DFT results

formula & symmetry & case & functional & remark & result \\
\hline
monoclinic HfCu$_{2}$S$_{3}$ & C2/m, monoclinic & (110)-oriented surface, t$_{film}$ = 7.2 Å & DFT-LDA & - & calculated direct band gap 1.109 eV \\
Cu$_{4}$Pt$_{2}$La$_{3}$ & - & (001) slab, approximately 8 Å in thickness, {10-11}-oriented with respect to the parent hexagonal axes & vdW-DF & - & DOS within ~0.2 eV of E$_{F}$ 0.695 states/eV per atom \\
tetragonal Ni$_{4}$SrP$_{2}$ & P4$_{2}$/mnm, tetragonal & (001)-oriented surface, t$_{film}$ = 5.2 Å & hybrid DFT (HSE06) & doubtful: it includes the strain energy of another functional's geometry & surface energy per unit area 1.2 J/m^2 \\
V3PN & Cmcm & (110) surface, 8.8 Å film & DFT (PBEsol) & - & DOS within ~0.2 eV of E$_{F}$ 0.863 states/eV per atom \\
monoclinic GaIn$_{6}$As$_{2}$Sb$_{5}$ & Cm, monoclinic & point defect Sb$_\text{As}^{×}$ (next to 1 Ga and 3 In), relative to the pure elements, supercell of 42 atoms & DFT (PBEsol) & - & formation energy 0.2 eV \\
orthorhombic Ni$_{3}$PtLa$_{2}$As$_{4}$ & C222, orthorhombic & point defect Ag$_\text{Ni}$ (5-fold site), 1/9 substitution & MACE-MPA-0 (machine-learned potential) & - & ΔE$_{sub}$ 1.3 eV \\
hexagonal Sn$_{2}$FeZr$_{6}$ & P$\bar{6}$2m, hexagonal & point defect Zr$_\text{i}^{×}$, relative to the pure elements, supercell of 27 atoms & hybrid DFT (HSE06) & doubtful: it includes the strain energy of another functional's geometry & formation energy 3.9 eV \\
tetragonal Pd$_{9}$ZrSb$_{2}$ & P4/mmm, tetragonal & point defect V$_\text{Pd}^{×}$ (site 3 of 4), relative to the pure elements, supercell of 24 atoms & hybrid DFT (HSE06) & doubtful: it includes the strain energy of another functional's geometry & formation energy 1.4 eV \\